1. GaN(10-10) with NH2 singly capping each uppermost Ga and H singly capping each uppermost N, at an adsorbed HF loading of 8.1 per nm², 0.99 nm² cell: r2SCAN+rVV10 (remark: from a provisional projection) mean F-Ga ICOHP (added F bonded to 1 Ga) -5.75 eV, mean F-Ga bond order ICOBI (added F bonded to 1 Ga) 0.51